Calculated properties

1. CdHg2SeTe2 (I-4m2), Sb substituting for Te, 1 in 10: r²SCAN computed HOMO-LUMO gap 0.000 eV
2. BaMgAuGa2 (Imm2), (100) surface, 8.9 Å film: HSE density of electronic states g(E) within roughly 0.2 eV on either side of the Fermi level 0.605 states/eV per atom
3. Ta2NbW5 (I4/mmm), (100) surface, 11.3 Å film: r2SCAN+SOC (remark: doubtful: it includes the strain energy of another functional's geometry) E_surf 3.22 J m⁻²
4. Sc-Ni-In compound ScNi9In2 (No. 12), Ga_In center, 1 in 6: HSEsol (remark: doubtful: the run may have ended in a false, metastable or unconverged electronic or spin state) density of electronic states g(E) within roughly 0.4 eV on either side of the Fermi level 0.323 states/eV per atom, spin polarization ratio near the Fermi energy -15.29 %, cell spin magnetic moment 17.97 μ_B, largest local spin magnetic moment μ_spin 0.874 μ_B
5. Hf-Ni-Ag compound Hf2NiAg3 (No. 99): AM05 (remark: doubtful: it includes the strain energy of another functional's geometry) formation energy per atom -0.14 eV/atom
6. ZnSnBiSb (zinc tin bismuth antimonide) (No. 9): SG4 density of electronic states g(E) within roughly 0.4 eV on either side of the Fermi level 0.099 states/eV per atom
7. Nb3WC4 (niobium tungsten carbide) (No. 166): HSE computed energy band gap 0.00 eV
8. Co4InO8 (F-43m): HSE (remark: doubtful: it includes the strain energy of another functional's geometry) formation energy per atom -1.20 eV/atom
9. Ba2Se3 (I41md), (110) surface, 12.8 Å film: r²SCAN conduction band minimum below the vacuum level 3.43 eV
10. TiBiSe2 (titanium bismuth selenide) (No. 187), (11-20) surface, 3.5 Å film: r²SCAN (remark: doubtful) spin polarization ratio near the Fermi energy 47.84 %
11. Y8P3S4 (No. 12), neutral V_Y center (next to 2 P and 3 S), 30-atom cell, from the pure elements: PET-OMat-S (machine-learned potential) formation energy 2.59 eV
12. Ti3CoS6 (titanium cobalt sulfide) (No. 148), neutral Co_S center, 30-atom cell: r²SCAN (remark: doubtful: the cells may be in different spin or electronic states, so their differences needn't come from the stated change) density of electronic states g(E) within roughly 0.4 eV on either side of the Fermi level 0.440 states/eV per atom
13. hexagonal WSi2 (P6222): LAK computed width of the largest electronic gap close to EF 0.248 eV, computed HOMO-LUMO gap 0.248 eV; vs experiment: WSi2 (hexagonal, P6222): band gap = 0.4 eV (film, resistivity vs temperature)
14. CrBr2 (chromium bromide) (No. 136), (001) surface, 3.7 Å film: vdW-DF2 ionisation energy 5.59 eV
15. In2GeS (No. 122), (110) surface, 8.5 Å film: SCAN computed lowest direct band-gap energy E_dir 0.995 eV
16. NaAlI4 (sodium aluminum iodide) (No. 82), (100) surface, 7.1 Å film: r²SCAN ionisation energy 6.84 eV